* non-crystalline HfO₂ carrying 6.7 OH per nm² of surface, surface Hf atom (bonded to 6 O, and to N of the adsorbate; 3.2 Å below the adsorbate-free surface's top heavy atom) beside intact adsorbed trimethyl(pyrrolidino)silane, θ = 0.84 nm⁻²: r2SCAN ΔSCF on r2SCAN+rVV10 geometries (remark: its lab check passed, but had no case like this; one small patch, and a learned potential made the glass; less sure for a transition metal in a compound) Hf 4f7/2 relative binding energy (substrate line set to zero) 0.29 eV, Hf 4f7/2 XPS shift due to initial-state effects, measured from the substrate's own peak 0.29 eV, Hf 4f7/2 core-level shift from the substrate line (final-state part only) 0.00 eV